{"compound": "pair of neutral Cu and Sn atoms in vacuum", "system": "lowest-energy state found, μ > 0 for Sn(δ+) polarity", "method": "scalar-relativistic r²SCAN", "dipole moment (0.7 Å apart) [D]": -1.29, "dipole moment (0.8 Å apart) [D]": -0.26, "dipole moment (0.9 Å apart) [D]": -0.09, "dipole moment (1 Å apart) [D]": -1.16, "dipole moment (1.1 Å apart) [D]": 0.37, "dipole moment (1.2 Å apart) [D]": 0.44}
{"compound": "pair of neutral Mo and Sb atoms in vacuum", "system": "lowest-energy state found, μ > 0 for Sb(δ+) polarity", "method": "scalar-relativistic r²SCAN", "dipole moment (1.4 Å apart) [D]": 0.79, "dipole moment (1.5 Å apart) [D]": 0.39, "dipole moment (1.6 Å apart) [D]": -0.66, "dipole moment (1.8 Å apart) [D]": -1.85, "dipole moment (2 Å apart) [D]": -2.52, "dipole moment (2.2 Å apart) [D]": -2.96}